DFT results

Calculations on the gas-phase reaction PF3 + H2O → PF2(OH) + HF with PBE0-D3(BJ) (remark: not checked against measurements; the barrier from the reactants' complex may be much higher) yield an enthalpy of activation at 298 K (one step, relative to separated reactants) of 127.4 kJ mol⁻¹ and a ΔS^‡ of the elementary step at 298 K and 1 bar, vs. separated reactants of -144 J/(mol K). With unimolecular rate theory on ωB97M(2)//PBE0-D3(BJ), we obtain for gaseous Zn(C2H5)(dmap) (10 Pa in 100 Pa of N2, dmap: 1-dimethylamino-2-propoxide) (remark: the same calculation in ωB97M-V missed its lab check on main-group rates) a log₁₀ of the overall single-step unimolecular decomposition rate (s⁻¹) at 100 °C of -7.6, a log₁₀ of the overall single-step unimolecular decomposition rate (s⁻¹) at 200 °C of -3.2, a log₁₀ of the overall single-step unimolecular decomposition rate (s⁻¹) at 300 °C of -0.2, a log₁₀ of the overall single-step unimolecular decomposition rate (s⁻¹) at 400 °C of 1.8 and a temperature where the summed rate of all one-step unimolecular decomposition channels equals 0.01 s⁻¹ of 235 °C. With PBEsol on rescaled r2SCAN geometries, we obtain for one additional O atom incorporated in an amorphous Ir₄₅Ta₅₅ matrix (in one cell, at the highest saddle of the easiest endless path, with nearby atoms Ta 2.01, Ta 2.04, Ta 2.12, Ir 2.21 Å away, without zero-point energy) (remark: not checked against measurements; for H in metallic glasses such barriers are mostly above the measured ones; a learned potential made the glass) a permeability activation energy EΦ per atom referenced to ³O₂(g) of -1.45 eV. Calculations on the dissociation of adsorbed CH₂CHCH₂O into adsorbed CH₂CHCH₂ and O on Co(0001) with optB88-vdW//rev-vdW-DF2 (remark: not checked against measurements) yield an energy of reaction with all species adsorbed separately of -0.74 eV. With r²SCAN, we obtain for Cl substituting for Ru at the metastable form of the coincidence interface of RuAl(110) with O-terminated α-quartz SiO2(0001) (area per solute 1.26 nm², supercell with 10:6 surface cells, rotation angle 0°, in-plane strains in SiO₂ of 1.1% and -1%) (remark: not checked against measurements; an idealized interface, with no sites tried inside the SiO2; the partner has distorted; the clean interface may be only metastable; a lower, rearranged form isn't counted; the host has moments that may be an artifact; the interface was relaxed in a higher electronic state; the solute relaxes over 1 Å off that site) a lowest segregation energy, referenced to a substitutional site in bulk RuAl (negative values favour segregation) of -4.70 eV. With ωB97M-V/SMD//B3LYP-D4, we obtain for the aqueous-phase hydrolysis of the Si-Ge linkage by water in the Si(GeH₃)₂(OH)-GeH₃ cluster representing SiGe (associative pathway in pure water, 3 extra explicit H2O) (remark: this method missed its lab check) an electronic energy of the entrance-channel complex relative to the separated-reactant asymptote of -37.6 kJ mol⁻¹, a ΔE_elec of TS1 (Si–O formation, H transfer) vs. separated reactants of 35.0 kJ mol⁻¹, an electronic energy of adduct IM1 with respect to the separated reactants of 35.3 kJ mol⁻¹, a TS2 electronic energy (H transfer, vs. free reactants) of 52.1 kJ mol⁻¹, a ΔEel(separated reactants → adduct IM2) of 42.4 kJ mol⁻¹ and a TS3 electronic energy referenced to the free reactants (Si-Ge bond-breaking and H-transfer step) of 53.2 kJ mol⁻¹. Calculations on Ce-substituted Hf₀.₅Zr₀.₅O₂ with the tetragonal P42/nmc structure and an Ce cation fraction of 6.25% (on a (111) polar-phase template at +1% epitaxial strain, in its own energetically favored orientation, one Hf₁₅Zr₁₅Ce₂O₆₄ quasirandom configuration) with r²SCAN (remark: not checked against measurements; the tetragonal cell is distorted, and is tetragonal only on average; the atoms moved further after the cell was relaxed, which leaves some stress) yield a short lattice constant of the pseudocubic cell of 5.110 angstrom, an intermediate pseudocubic lattice constant of 5.116 angstrom and a longest pseudocubic lattice constant of 5.254 angstrom. With LC-ωPBE-D3(BJ)/SMD//B3LYP-D4 with no outer waters, we obtain for the aqueous conversion of [Zr(CHO2)(OH)3(H2O)2] (distorted octahedral, singlet, ligand bound by 1 carboxyl O) to [Zr(CHO2)(OH)3(H2O)] (octahedral, singlet, ligand bound by 2 carboxyl O) (balanced by liquid water; ligand, in any protonation state: formate) (remark: not checked against measurements) a standard Gibbs energy change (ΔG°, 25 °C) of 9.4 kJ mol⁻¹. With PBE0-D3(BJ), we obtain for the gas-phase reaction AlF3(OMe2) → AlF3 + Me2O a r(Al-O), leaving ligand, reactant geometry of 1.898 angstrom, a total Wiberg-Mayer bond index to the leaving ligand of 0.36, a relaxed force constant of the dissociating bond of 154 N/m, a Bader charge of the leaving ligand in the reactant of 0.04 e and a bond snapping energy (electronic, unrelaxed fragments) of 186 kJ mol⁻¹. Calculations on YPd (Cmcm) with r2SCAN with spin–orbit coupling (remark: not checked against measurements) yield a total EPC strength λ of 0.290, a transport electron-phonon coupling constant λtr along a of 0.297, an electron–phonon transport coupling parameter λtr for current along b of 0.303, a transport electron-phonon coupling constant λtr along c of 0.299 and a logarithmically averaged phonon energy ħω_log of 11.0 meV. With HSE06, we obtain for a substitutional Bi impurity at the Al site in alpha-aluminum(III) oxide (ground-state configuration in each charge state) (remark: not checked against measurements) a relaxation volume in charge state +1 with the Fermi level at the valence band maximum of 14.7 Å³ and a ΔV_rel (q = +1, EF = EC) of 22.9 Å³. Calculations on the reaction N-H* + BCl3 → N-BCl2* + HCl on a-Si₃N₄ with 4.3 NH₂/nm² and 4.3 NH/nm² (1.16 nm² of surface per supercell) with HSE06-D3(BJ)//r2SCAN+rVV10 (remark: not checked against measurements; its edge-sharing tetrahedra may be unusually reactive; one patch of a glass that a learned potential made; the adsorbed by-product has given its proton to another atom; the slab has a lower form) yield a reaction energy to the adsorbed products, relative to the separated reactants of -1.58 eV and an E_des of the gaseous product of 0.91 eV. With r2SCAN-D4/SMD//B3LYP-D4, we obtain for OH⁻-induced rupture of the Si–Si bond in the model SiGe cluster SiH(GeH₃)(SiH₃)-SiH₃ in water (3 additional explicit water molecules, 1 M etchant, associative mechanism) (remark: this method missed its lab check; the change with temperature is unreliable) a base-10 logarithm of the per-bond Eyring rate in s⁻¹ at 80 °C and an etchant concentration of 1 mol L⁻¹ of 1.6. With r²SCAN, we obtain for a Zn atom (bonded to 4 O; 3.46 Å from the defect) at interstitial H (charge -1; as H on metal; nearest metals In at 1.9 Å, In at 2.0 Å, Zn at 3.1 Å, Zn at 3.2 Å and In at 3.3 Å) in a-In–Ga–Zn–O with cation ratio In:Ga:Zn = 2:1:2 (remark: such values missed their lab check; a learned potential made the glass; the structure isn't a minimum in HSE06; usually not the lowest form at this charge) a nuclear quadrupole coupling constant C_Q of ⁶⁷Zn of -23.9 MHz and an asymmetry ηQ of the quadrupole coupling tensor of 0.38. Calculations on polar orthorhombic (Pca21) HfO2 with Gd on 6.25% of the cation sites and Nb on 6.25% of the cation sites (stress-free, one quasi-random Hf28Gd2Nb2O64 cell, single domain, axis 1 the long one and 3 along the polarization as counted from fluorite) with LDA (remark: not checked against measurements) yield an elastic modulus C44 of 92 GPa, an elastic modulus C55 of 96 GPa and an elastic modulus C66 of 137 GPa. Calculations on intact adsorbed SiH3Cl on clean (111) surface of copper (1.14 nm⁻² coverage) with r2SCAN on r2SCAN+rVV10 geometries (remark: at best metastable, as a reacted form is lower) yield a Φ_(surface+adsorbate) of 4.70 eV.